{"compound": "Pt2 Rh7 (0001) surface", "space_group": "P-31m", "system": "d_slab = 13.2 Å", "method": "mBEEF", "mean density of states in a window of roughly ±0.2 eV centred on EF [states/eV per atom]": 1.456}
{"compound": "V4N3", "space_group": "I4/mmm", "system": "(100) surface, 6.1 Å film", "method": "HISS", "mean density of states in a window of roughly ±0.2 eV centred on EF [states/eV per atom]": 0.453}
{"compound": "Ca2 Ga6 La1 (10-10) surface", "space_group": "P6/mmm", "system": "d_slab = 12.7 Å", "method": "DFT-PBEsol", "mean density of states in a window of roughly ±0.2 eV centred on EF [states/eV per atom]": 0.809}
{"compound": "BaNiGe", "system": "(001) film, about 8 Å thick (on the ordered crystal's own axes)", "method": "DFT-r2SCAN", "mean density of states in a window of roughly ±0.2 eV centred on EF [states/eV per atom]": 0.769}
{"compound": "Cu1 La1 Ni1 Y1 (010) surface", "space_group": "Amm2", "system": "d_slab = 3.8 Å", "method": "DFT-PBEsol", "mean density of states in a window of roughly ±0.2 eV centred on EF [states/eV per atom]": 1.055}
{"compound": "S1 Sb4 Sc5 (100) surface", "space_group": "I4/mmm", "system": "d_slab = 6.0 Å", "method": "HSEsol", "mean density of states in a window of roughly ±0.2 eV centred on EF [states/eV per atom]": 0.447}
{"compound": "Au2 Ga2 Zn1 (0001) surface", "space_group": "P-3m1", "system": "d_slab = 10.5 Å", "method": "DFT-PBEsol", "mean density of states in a window of roughly ±0.2 eV centred on EF [states/eV per atom]": 0.304}
{"compound": "SrCuMnTe3", "space_group": "P21/m", "system": "(010) surface, 8.3 Å film", "method": "DFT-r2SCAN", "mean density of states in a window of roughly ±0.2 eV centred on EF [states/eV per atom]": 0.318, "spin polarization near EF [%]": 96.14, "maximum spin magnetic moment on a single atom [Bohr magnetons]": 4.242}
{"compound": "AgGa2Al3", "space_group": "C2/m", "system": "(010) surface, 4.3 Å film", "method": "mBEEF", "remark": "doubtful", "mean density of states in a window of roughly ±0.2 eV centred on EF [states/eV per atom]": 0.411}
{"compound": "Ni1 Pt3 Ta1 (001) surface", "space_group": "C2/c", "system": "d_slab = 6.7 Å", "method": "DFT-r2SCAN", "mean density of states in a window of roughly ±0.2 eV centred on EF [states/eV per atom]": 0.855}
{"compound": "Ge1 Mn1 Sr1 (100) surface", "space_group": "P4/nmm", "system": "d_slab = 7.9 Å", "method": "DFT-PBEsol", "mean density of states in a window of roughly ±0.2 eV centred on EF [states/eV per atom]": 0.558, "spin polarization near EF [%]": 16.59, "maximum spin magnetic moment on a single atom [Bohr magnetons]": 2.256}
{"compound": "D022-TiNi₃ (100) surface", "system": "d_slab = 3.5 Å", "method": "AM05", "mean density of states in a window of roughly ±0.2 eV centred on EF [states/eV per atom]": 1.172}
{"compound": "Al1 Ce1 (110) surface", "space_group": "Cmcm", "system": "d_slab = 8.6 Å", "method": "BEEF-vdW", "mean density of states in a window of roughly ±0.2 eV centred on EF [states/eV per atom]": 2.554, "spin polarization near EF [%]": 67.24, "maximum spin magnetic moment on a single atom [Bohr magnetons]": 1.122}
{"compound": "Ca1 Sr2 (110) surface", "space_group": "I4/mmm", "system": "d_slab = 8.7 Å", "method": "AM05", "mean density of states in a window of roughly ±0.2 eV centred on EF [states/eV per atom]": 1.171}
{"compound": "Al2 Ga1 La1 Pd1", "space_group": "Imm2", "method": "optB88-vdW", "mean density of states in a window of roughly ±0.2 eV centred on EF [states/eV per atom]": 0.462}
{"compound": "BaPdAlSi2", "space_group": "I-4m2", "method": "DFT-r2SCAN", "mean density of states in a window of roughly ±0.2 eV centred on EF [states/eV per atom]": 0.277}
{"compound": "Ag1 Rh1 Te4 (100) surface", "space_group": "P2/m", "system": "d_slab = 20.5 Å", "method": "MVS", "mean density of states in a window of roughly ±0.2 eV centred on EF [states/eV per atom]": 0.264}
{"compound": "Cr1 Cu3 Pd3 (0001) surface", "space_group": "P6₃/m", "system": "d_slab = 4.4 Å", "method": "DFT-r2SCAN", "remark": "not the ground state", "mean density of states in a window of roughly ±0.2 eV centred on EF [states/eV per atom]": 0.710, "spin polarization near EF [%]": 50.51, "maximum spin magnetic moment on a single atom [Bohr magnetons]": 3.660}
{"compound": "Fe3 Ga2 (10-11) surface", "space_group": "R-3m", "system": "d_slab = 13.5 Å", "method": "DFT-r2SCAN", "mean density of states in a window of roughly ±0.2 eV centred on EF [states/eV per atom]": 0.463, "spin polarization near EF [%]": -38.01, "maximum spin magnetic moment on a single atom [Bohr magnetons]": 2.957}
{"compound": "Co1 Ga1 Ge1", "system": "(110)-oriented slab, thickness: approx. 10 Å, indexing: ordered cell, substitution: Ni for outermost Co", "method": "HSEsol", "mean density of states in a window of roughly ±0.2 eV centred on EF [states/eV per atom]": 0.443}
{"compound": "SnCoGe", "space_group": "F-43m", "method": "DFT-r2SCAN", "mean density of states in a window of roughly ±0.2 eV centred on EF [states/eV per atom]": 0.514, "average Fermi velocity [10⁵ m/s]": 5.830}
{"compound": "Cu2HgSiSeTe3", "space_group": "Cm", "method": "DFT (LDA)", "mean density of states in a window of roughly ±0.2 eV centred on EF [states/eV per atom]": 0.035}
{"compound": "Pd3 Ti1", "space_group": "I4/mmm", "method": "HSEsol", "mean density of states in a window of roughly ±0.2 eV centred on EF [states/eV per atom]": 0.300, "average Fermi velocity [10⁵ m/s]": 5.502}
{"compound": "Mg2Rh3In", "space_group": "P4/mmm", "system": "(110) surface, 8.9 Å film", "method": "DFT-PBEsol", "mean density of states in a window of roughly ±0.2 eV centred on EF [states/eV per atom]": 0.665}
{"compound": "Ca1 Pt2 Sc1 Ti1 (100) surface", "space_group": "I-4m2", "system": "d_slab = 13.1 Å", "method": "DFT-PBEsol", "mean density of states in a window of roughly ±0.2 eV centred on EF [states/eV per atom]": 1.018}
{"compound": "Al3 Nb2 Ru6 Ti1 (001) surface", "space_group": "Immm", "system": "d_slab = 19.4 Å", "method": "DFT-HSE06", "mean density of states in a window of roughly ±0.2 eV centred on EF [states/eV per atom]": 0.253}
{"compound": "Pd2GeSi", "space_group": "P21", "system": "(100) surface, 9.8 Å film", "method": "BLYP", "mean density of states in a window of roughly ±0.2 eV centred on EF [states/eV per atom]": 0.314}
{"compound": "YRhAu2", "space_group": "I4/mmm", "system": "(100) surface, 4.0 Å film", "method": "r2SCAN+SOC", "remark": "doubtful", "mean density of states in a window of roughly ±0.2 eV centred on EF [states/eV per atom]": 0.482}
{"compound": "Hf1 Se8 Ta1 Ti2", "space_group": "C2/m", "system": "two-dimensional (2D) nanosheet, 2-layer stack", "method": "HSE06+D3(BJ)", "mean density of states in a window of roughly ±0.2 eV centred on EF [states/eV per atom]": 0.204}
{"compound": "Au4 Rh1", "system": "(101)-oriented slab, approximately 10 Å thick, {531} in cubic notation", "method": "DFT-PBEsol", "remark": "doubtful", "mean density of states in a window of roughly ±0.2 eV centred on EF [states/eV per atom]": 0.848}
{"compound": "Sc3RuGa2Al3", "space_group": "P-62m", "system": "(10-10) surface, 11.4 Å film", "method": "DFT-PBEsol", "mean density of states in a window of roughly ±0.2 eV centred on EF [states/eV per atom]": 0.755}
{"compound": "Fe4 Mo1 Ta1 (10-10) surface", "space_group": "P-3m1", "system": "d_slab = 12.1 Å", "method": "DFT-PBEsol", "remark": "doubtful", "mean density of states in a window of roughly ±0.2 eV centred on EF [states/eV per atom]": 1.325, "spin polarization near EF [%]": -6.10, "maximum spin magnetic moment on a single atom [Bohr magnetons]": 2.276}